{"formula": "Zr5Te4", "sg": "I4/m, #87", "xc": "r2SCAN+rVV10", "density [g/cm³]": 7.12, "energy above competing phases [meV/atom]": -7, "cohesive energy [eV/atom]": 5.42, "states at Fermi level [per eV per atom]": 0.62}
{"formula": "AlAs", "xc": "r2SCAN+rVV10", "density [g/cm³]": 3.72, "energy above competing phases [meV/atom]": -608, "cohesive energy [eV/atom]": 4.01, "experiment": "density 3.76 g/cm³ (zincblende, calculated from lattice parameter), cohesive energy 774 kJ/mol (zincblende, 298 K, atomization enthalpy from thermochemical data)"}
{"formula": "ThAs3N", "sg": "P21/m", "xc": "r2SCAN+rVV10", "density [g/cm³]": 7.07, "energy above competing phases [meV/atom]": 78, "cohesive energy [eV/atom]": 4.93, "states at Fermi level [per eV per atom]": 0.03}
{"formula": "TiTa2O7", "sg": "Ima2, #46", "xc": "r²SCAN", "density [g/cm³]": 7.50, "energy above competing phases [meV/atom]": 37, "cohesive energy [eV/atom]": 7.17}
{"formula": "alpha-V2O5", "xc": "r2SCAN+rVV10", "density [g/cm³]": 3.50, "cohesive energy [eV/atom]": 5.94, "experiment": "density 3.357 g/cm³ (rhombic, 291 K), cohesive energy 5.56 eV per atom"}
{"formula": "KVB2O6", "sg": "Cmc21, #36", "xc": "r²SCAN", "density [g/cm³]": 2.55, "energy above competing phases [meV/atom]": 75, "cohesive energy [eV/atom]": 5.99}
{"formula": "KY3Hf4Sb2Te2O24", "sg": "P-3", "xc": "r²SCAN", "density [g/cm³]": 6.29, "energy above competing phases [meV/atom]": 71, "cohesive energy [eV/atom]": 5.94}
{"formula": "Ca8Pd7ThF48", "sg": "R-3, #148", "xc": "r²SCAN", "density [g/cm³]": 3.90, "energy above competing phases [meV/atom]": 20, "cohesive energy [eV/atom]": 4.18}
{"formula": "Be2Si2SbAs3", "sg": "P1, #1", "xc": "r²SCAN", "density [g/cm³]": 4.31, "energy above competing phases [meV/atom]": 30, "cohesive energy [eV/atom]": 3.70}
{"formula": "RhTe", "sg": "P21/c, #14", "xc": "r2SCAN+rVV10", "density [g/cm³]": 9.51, "energy above competing phases [meV/atom]": -24, "cohesive energy [eV/atom]": 4.57, "states at Fermi level [per eV per atom]": 0.45}
{"formula": "Sr4GeTe2", "sg": "Cc, #9", "xc": "r2SCAN+rVV10", "density [g/cm³]": 4.75, "energy above competing phases [meV/atom]": 41, "cohesive energy [eV/atom]": 3.82}
{"formula": "CsPt2Al2", "sg": "R-3m, #166", "xc": "r2SCAN+rVV10", "density [g/cm³]": 7.51, "energy above competing phases [meV/atom]": 410, "cohesive energy [eV/atom]": 4.57, "states at Fermi level [per eV per atom]": 0.38}
{"formula": "Cu15Sb4BTe20", "sg": "I-4, #82", "xc": "r²SCAN", "density [g/cm³]": 6.17, "energy above competing phases [meV/atom]": 52, "cohesive energy [eV/atom]": 3.05, "states at Fermi level [per eV per atom]": 0.45}
{"formula": "Be2Si2BAs5", "sg": "I-42d, #122", "xc": "r2SCAN+rVV10", "density [g/cm³]": 4.31, "energy above competing phases [meV/atom]": 59, "cohesive energy [eV/atom]": 4.10}
{"formula": "NaPdSi", "sg": "P4/nmm, #129", "xc": "r²SCAN", "density [g/cm³]": 4.36, "energy above competing phases [meV/atom]": 53, "cohesive energy [eV/atom]": 3.67, "states at Fermi level [per eV per atom]": 0.28}
{"formula": "NiRuSi2", "sg": "P21, #4", "xc": "r²SCAN", "density [g/cm³]": 7.47, "energy above competing phases [meV/atom]": -4, "cohesive energy [eV/atom]": 5.66, "states at Fermi level [per eV per atom]": 0.10}
{"formula": "KZr2O2N", "sg": "P-6m2, #187", "xc": "r²SCAN", "density [g/cm³]": 5.50, "energy above competing phases [meV/atom]": 51, "cohesive energy [eV/atom]": 6.25, "states at Fermi level [per eV per atom]": 0.01}
{"formula": "Nd(NH2SO3)3·2H2O", "sg": "P-1, #2", "xc": "r2SCAN+D4", "density [g/cm³]": 2.74, "energy above competing phases [meV/atom]": 86}
{"formula": "EuZn7Ni8(CN)32", "sg": "I222", "xc": "r²SCAN", "density [g/cm³]": 2.32, "energy above competing phases [meV/atom]": 252, "cohesive energy [eV/atom]": 5.44}
{"formula": "GdGa15As16", "sg": "I-43m, #217", "xc": "HSEsol", "density [g/cm³]": 5.43, "energy above competing phases [meV/atom]": 78}
{"formula": "Ba10Ca4MnMo5O30", "sg": "I4/m, #87", "xc": "r2SCAN+U", "density [g/cm³]": 5.80, "energy above competing phases [meV/atom]": 1}
{"formula": "SrBeF4", "sg": "P21/c, #14", "xc": "r²SCAN", "density [g/cm³]": 3.77, "energy above competing phases [meV/atom]": -55, "cohesive energy [eV/atom]": 5.42}
{"formula": "Hf2TaWC4", "sg": "Pmmn, #59", "xc": "PBEsol", "density [g/cm³]": 14.20, "energy above competing phases [meV/atom]": 51, "states at Fermi level [per eV per atom]": 0.41}
{"formula": "SnGe4Si11", "sg": "F-43m, #216", "xc": "r2SCAN+rVV10", "density [g/cm³]": 3.49, "energy above competing phases [meV/atom]": 52, "cohesive energy [eV/atom]": 4.49}